First-principles data

With LDA, we obtain for manganese(II) selenide [#194] a bulk modulus of 66 GPa.
Calculations on rocksalt zirconium mononitride with PBEsol yield a bulk modulus of 270 GPa. When it is measured, the bulk modulus is 248 GPa.
Calculations on ordered Hg0.25Mg0.75S [#156] with PBE yield a bulk modulus of 54 GPa.
Calculations on VNbAs2Cl2 [#10] with PET-OMat-S (machine-learned potential) yield a bulk modulus of 42 GPa.
With PBE, we obtain for Al3PAs2 [#8] a bulk modulus of 72 GPa.
Calculations on Be3MgO4 [#121] with MACE-MPA-0 (machine-learned potential) yield a bulk modulus of 173 GPa.
Calculations on zirconium monocarbide [#225] (same cell size and shape as ZrN) with PBE yield a bulk modulus of 291 GPa. In experiments on unstrained ZrC (Fm-3m), the bulk modulus is 206 GPa (298 K).
Calculations on fluorite-type cobalt disilicide [#225] with PBE yield a bulk modulus of 179 GPa. In experiments on CoSi2 (Fm-3m), the bulk modulus is 158 GPa (298 K, 660 Å film on Si(100), from fitted C11 and C12, Brillouin scattering).